DFT results

Within r²SCAN, CoLu on amorphous ZrO2 (remark: a learned potential made the glass) is found to have a separated-electrode WF of 3.196 eV and an unrelaxed work of separation of 3.807 J m-2. Within r²SCAN, crystalline ZrAlN2 on amorphous HfO2 with 7 O/nm² between them (remark: a learned potential made the glass) is found to have a separated-electrode WF of 5.170 eV.